Simulation summary

| Formula | Space group | System | Functional | Remark | Result | experiment |
|---|---|---|---|---|---|---|
| fluorite-type PtAl2 | #225 | - | TM | - | density of states within about 0.4 eV of the Fermi level 0.389 states/eV per atom | - |
| MgNbOsGa | F-43m | (110) surface, 15.5 Å film | r²SCAN | - | surface energy 2.00 J/m² | - |
| W2NiIr3Co2 | #6 | - | r²SCAN | - | shear modulus (Hill average) 151.9 GPa; Young's modulus (Hill average) 395.7 GPa; highest zone-centre vibration of the computed cell 252.6 cm⁻¹; Poisson's ratio (Hill average) 0.303; longitudinal speed of sound in a polycrystal 5.499 km/s; transverse speed of sound in a polycrystal 2.924 km/s | - |
| PtAgCu2(100) surface | #139 | 8.0 Å film | MACE-MPA-0 (machine-learned potential) | - | surface energy 1.19 J/m² | - |
| ScZr9In2 | P4/mmm | neutral Sc-on-In antisite, 24-atom cell | HSE | - | density of states within about 0.4 eV of the Fermi level 0.886 states/eV per atom | - |
| Sr3Mg2Au4Ga2 | P-3m1 | neutral Au vacancy (4-fold site), 33-atom cell | r2SCAN+D3(BJ)+SOC | - | density of states within about 0.4 eV of the Fermi level 0.513 states/eV per atom | - |
| Hf2ZrSe6 | - | 2D form | DFT-LDA | - | ionization energy 5.82 eV | - |
| Zr3GeO8 | I-42m | neutral O interstitial, 24-atom cell, from the pure elements | DFT-LDA | doubtful: it includes the strain energy of another functional's geometry | formation energy 1.18 eV | - |
| Gd3InO6 | #148 | Sn atom occupying an In lattice site (site 2 of 2), 1 in 4 | MACE-MPA-0 (machine-learned potential) | - | substitution energy 0.49 eV | - |
| Ga2AlP2Sb(100) surface | #44 | 8.0 Å film | r²SCAN | - | electron affinity 4.03 eV | - |
| SnGeS2Se2 | #8 | 2D form, 2 layers | PBEsol+D3(BJ) | - | calculated smallest direct gap 0.320 eV | - |
| AgZnPSO3 | #1 | - | SevenNet-l3i5 (machine-learned potential) | - | volume 16.7 Å³ per atom | - |
| Cd5HgSe4Te2 | #8 | neutral Te vacancy (next to 3 Cd and 1 Hg), 36-atom cell, from the pure elements | r2SCAN+SOC | doubtful: it includes the strain energy of another functional's geometry | formation energy 1.89 eV | - |
| ordered MoS1.5Te0.5 | #25 | Fe atom occupying a Mo lattice site (site 4 of 4), 1 in 8 | HSE | doubtful: the moment doesn't fit the electron count, so bands are partly filled on this k-mesh | calculated widest gap near the Fermi level 0.234 eV; calculated gap between filled and empty levels 0.000 eV; net spin moment of the cell 2.5 μB; largest spin moment on one atom 3.290 μB | - |
| InGa2AlP4(11-20) surface | #156 | 9.8 Å film | GGA-PBEsol | - | electron affinity 4.00 eV | - |
| PdAu4Ag3 | #139 | - | PET-OMat-S (machine-learned potential) | - | lowest optical phonon at the zone centre (negative if imaginary) 57.16 cm⁻¹ | - |
| MgCd4SeTe4 | Cm | (010) surface, 4.5 Å film | HSE | - | mean distance to the nearest neighbour 2.683 Å; distance between the film's outermost nuclei 2.983 Å; shortest distance between two atoms 2.580 Å | - |
| Ag3Zn3In(0001) surface | #176 | 11.6 Å film | rev-vdW-DF2 | - | density of states within about 0.2 eV of the Fermi level 0.295 states/eV per atom | - |
| KCeSiS4 | #11 | N atom occupying a S lattice site (site 2 of 3), 6.25% N | HSE | - | calculated gap between filled and empty levels 1.770 eV; net spin moment of the cell 3 μB; largest spin moment on one atom 0.982 μB | - |
| Zr3Ti2Zn | - | (110) slab, about 9 Å thick, with Hf for the outermost Ti | HSE12s | doubtful | work function 3.95 eV | - |
| Li2CuO2 | #12 | Cd atom occupying a Li lattice site, 1 in 12 | r2SCAN+rVV10 | - | substitution energy 3.20 eV | - |
| PdNi2Ag3In9 | #156 | neutral Ni vacancy (next to 3 Ag and 8 In), 45-atom cell | r²SCAN | - | mean outward shift of the defect site's first shell of neighbours -0.021 Å; largest shift of a host atom 0.209 Å | - |
| AgCd2GaSe4(100) surface | #121 | 9.0 Å film | r²SCAN | - | ionization energy 6.04 eV | - |
| MoTe2 | P63mc | sheet, 3 layers | MS1 | doubtful | ionization energy 4.92 eV | MoTe2 (P63/mmc): ionisation energy = 4.9 eV ((0001) face, photoemission) |
| TaW2Mo5 | I4/mmm | - | GGA-PBEsol | - | calculated band gap 0.00 eV | - |
| LaNiCuGa(11-20) surface | #160 | 10.5 Å film | r²SCAN | - | mean distance to the nearest neighbour 2.508 Å; distance between the film's outermost nuclei 8.748 Å; shortest distance between two atoms 2.378 Å | - |
| Pt2CuZn | #139 | neutral antisite Pt on the Cu sublattice, 32-atom cell | r²SCAN | - | density of states within about 0.4 eV of the Fermi level 0.445 states/eV per atom | - |
| Fr2SnI4 | I4/mmm | (100) surface, 6.1 Å film | HISS | - | ionization energy 5.34 eV | - |
| ordered Sr0.125Ca0.875 | #225 | - | r²SCAN | - | density of states within about 0.4 eV of the Fermi level 1.101 states/eV per atom | - |
| ErRu2Si2(100) surface | #139 | 6.2 Å film | GGA-PBEsol | doubtful | density of states within about 0.2 eV of the Fermi level 1.704 states/eV per atom | - |
| ordered Zr0.4Ti0.6O | #12 | - | GGA-PBEsol | - | volume 11.6 Å³ per atom | - |
| RbGeF2Cl | #11 | - | HISS | - | calculated smallest direct gap 5.243 eV | - |